compound; symmetry; case; theory; V/N [Å³ per atom]
NiPt3GeSi3; No. 6; (001) plane strained biaxially by +1.6%; MACE-MPA-0 (machine-learned potential); 15.2
Ga5CoHf; No. 123; -; MACE-MPA-0 (machine-learned potential); 16.0